Calculated properties

compound & symmetry & functional & remark & mixing energy relative to Sn and Si in the I41/amd structure [meV per atom] \\
\hline
ordered Sn₀.₅Si₀.₅ & No. 119 & MACE-MPA-0 (machine-learned potential) & - & 206.6 \\
ordered Sn₀.₇₅Si₀.₂₅ & No. 115 & rSCAN & doubtful: the cell and its end members may not have kept one structure & 150.6 \\